Formula & Space group & Theory & Magnetization M [μB per atom] \\
\hline
orthorhombic AgCr(SeO3)2 & Pna2_1 & r2SCAN+U & 0.00 \\
monoclinic Ba5Ga4 & C2/m & DFT-r2SCAN & 0.07 \\
tetragonal Pt2NiAl & I4/mmm & DFT-r2SCAN & 0.24 \\
cubic ScCrF6 & Fm-3m & r2SCAN+U & 0.00 \\